DFT results

[DFT-HSE06] O on N's site with added H near the interface of Al2O3 on Al0.25Ga0.75N(0001), 3.6 Å deep in Al0.25Ga0.75N, interface 1, Ga-face (0001) Al0.25Ga0.75N/Al2O3 (remark: one site in one model; not checked against measurements): binding energy (positive if bound) relative to interstitial H 5.0 Å into the Al0.25Ga0.75N (Fermi level at the VBM of Al0.25Ga0.75N) = -0.22 eV, binding energy (positive if bound) relative to interstitial H 5.0 Å into the Al0.25Ga0.75N (Fermi level at mid-gap of Al0.25Ga0.75N) = -0.22 eV, binding energy (positive if bound) relative to interstitial H 5.0 Å into the Al0.25Ga0.75N (Fermi level at the CBM of Al0.25Ga0.75N) = 1.02 eV